Computed values

1. AlCl3 adsorbed on α-cristobalite SiO2(101) with 4.9 Si-H per nm², coverage 0.61 per nm², intact: CCSD(T)-corrected RPA+rSE//r²SCAN+rVV10 (remark: not checked against measurements; counts from the monomer, though the vapour can be largely dimers) adsorption energy (negative if bound) -0.90 eV